Simulation summary

Calculations on CaAg2Sn (space group Pmmn) with PBEsol (remark: without LO-TO splitting) yield a highest zone-center phonon frequency of 198 cm-1.
With r²SCAN+rVV10, we obtain for the (100) surface of Sc4Ge2O (space group I4/mmm) (4.1 Å film) a surface energy of 1.42 J/m2.
With PBEsol, we obtain for a neutral Fe-on-Ni antisite defect (site 4 of 4) in monoclinic Fe4Co5Ni7 intermetallic (space group P2/m) (32-site supercell) a density of states within about 0.4 eV of the Fermi level of 0.958 states/eV per atom, a spin polarisation near the Fermi level of -41.68 %, a net spin moment of the cell of 47.63 μB and a largest spin moment on one atom of 2.706 μB.
With r2SCAN, we obtain for Ge at the Sn position (next to 4 Au and 2 Sb) in tetragonal gold tin antimonide AuSn3Sb2 (space group I4/mmm) (on 1 of 15 sublattice sites) a lattice constant a of 4.225 Å, a lattice constant c of 17.92 Å, a mean distance from the doped site to its 6 nearest neighbours of 2.914 Å and a change in volume per atom of -0.756 %.
Calculations on a neutral P-on-Br antisite defect in tetragonal Zn2PBr (space group I-42d) (32-site supercell) with HSE06 (remark: doubtful: a missing or small moment may come from starting with too little spin, or none) yield a calculated widest gap near the Fermi level of 2.447 eV, a net spin moment of the cell of 0.000 μB and a largest spin moment on one atom of 0.000 μB.
Calculations on the (100) facet of tetragonal palladium indium antimonide Pd7InSb2 (space group I4/mmm) (4.0 Å thick film) with PBEsol yield a work function of 4.77 eV.
Calculations on orthorhombic yttrium carbide Y4C5 (space group Pbam) with SOGGA yield a density of states within about 0.4 eV of the Fermi level of 0.363 states/eV per atom.
With HSE06, we obtain for Cu at the Pd position (site 1 of 4) in triclinic Ti2NbPd8 intermetallic (space group P-1) (on 1 of 24 sublattice sites) (remark: doubtful: it includes the strain energy of another functional's geometry) a substitution energy of 0.83 eV.
Calculations on monoclinic In3Al2Ga2P2As5 (space group Cm) with LDA yield a volume of 23.7 Å³/atom.
Calculations on a neutral Se vacancy (3-fold site) in rhombohedral manganese chromium selenide Mn4CrSe8 (space group R-3m) (26-site supercell) with r2SCAN yield a density of states within about 0.4 eV of the Fermi level of 0.300 states/eV per atom, a spin polarisation near the Fermi level of 72.40 %, a net spin moment of the cell of 37.97 μB and a largest spin moment on one atom of 4.188 μB.
Calculations on orthorhombic Au2Ag7Sn3 intermetallic (space group Amm2) with r²SCAN+SOC (remark: doubtful) yield a density of states within about 0.4 eV of the Fermi level of 0.303 states/eV per atom.
With HSE06, we obtain for Na substituting for Ca in CaIn2Ge2 (space group P-3m1) (1 in 6) a density of states within about 0.4 eV of the Fermi level of 0.129 states/eV per atom.
With r²SCAN+rVV10, we obtain for monoclinic TaNb2Mo4W4 intermetallic (space group C2/m) a calculated band gap of 0.00 eV.
With HSE06, we obtain for tetragonal SrFe2PAs (space group I4mm) a density of states within about 0.4 eV of the Fermi level of 0.367 states/eV per atom.
With rVV10, we obtain for orthorhombic WReSSe3 (space group Pmn21) a density of states within about 0.4 eV of the Fermi level of 0.475 states/eV per atom, a shear modulus (Hill average) of 29.45 GPa, a Young's modulus (Hill average) of 74.37 GPa and a Poisson's ratio (Hill average) of 0.263.
With GAM, we obtain for orthorhombic Hf2CuAuZn8 intermetallic (space group Immm) (remark: doubtful: it includes the strain energy of another functional's geometry) an energy of mixing from HfAuZn4 and HfCuZn4 in the P6/mmm structure of 1.188 meV/atom.
Calculations on hexagonal CaYPt4In2 intermetallic (space group P-6m2) with HSE06 (remark: doubtful: it includes the strain energy of another functional's geometry) yield a formation energy of -0.98 eV/atom.
Calculations on orthorhombic LiZrCu2Au2 intermetallic (space group Imm2) with PBEsol yield a volume of 16.0 Å³/atom.
With r²SCAN+SOC, we obtain for monoclinic rhodium palladium germanide RhPd3Ge4 (space group Pm) a density of states within about 0.4 eV of the Fermi level of 0.271 states/eV per atom.
With PBEsol, we obtain for the (10-10) facet of hexagonal WCo5 intermetallic (space group P-62m) (3.8 Å thick film) a mean distance to the nearest neighbour of 2.401 Å, a distance between the film's outermost nuclei of 2.411 Å and a shortest distance between two atoms of 2.371 Å.
With PBEsol, we obtain for Si at the C position in trigonal Hf3AlCN (space group P-3m1) (on 1 of 8 sublattice sites) a substitution energy of 3.55 eV.
Calculations on a neutral F vacancy (6-fold site) in LaF2I (space group R-3m) (32-atom cell, from the pure elements) with HSE06+D3(BJ) (remark: doubtful: it includes the strain energy of another functional's geometry) yield a formation energy of 6.32 eV.
With LDA, we obtain for tetragonal MoNi14Ga intermetallic (space group P4/mmm) a density of states within about 0.4 eV of the Fermi level of 1.481 states/eV per atom, a spin polarisation near the Fermi level of -26.78 % and a largest spin moment on one atom of 0.614 μB.
With HSE06, we obtain for Pb at the Bi position in tetragonal YZrBi intermetallic (space group I4/mmm) (on 1 of 10 sublattice sites) a density of states within about 0.4 eV of the Fermi level of 0.826 states/eV per atom.